{"compound": "Zn4HfSiO8", "space_group": "I-4", "method": "PBE0@PBE", "calculated direct gap E_g,dir [eV]": 5.146}
{"compound": "AlN", "system": "under biaxial strain of -0.75% in the (0001) plane", "experimental value": "unstrained AlN (2H wurtzite, P63mc): band gap = 6.3 eV (direct)", "method": "HSE06@PBE", "calculated direct gap E_g,dir [eV]": 5.768}
{"compound": "ordered K0.5Na0.5LiSe", "space_group": "P4mm", "system": "under biaxial strain of -2% in the (001) plane", "method": "GW (G₀W₀@PBE)", "calculated direct gap E_g,dir [eV]": 3.622}
{"compound": "SnO", "system": "2D form, uniaxial Δa/a_0 = -0.5%, with a the shortest lattice vector", "method": "DFT-r2SCAN", "calculated direct gap E_g,dir [eV]": 3.652}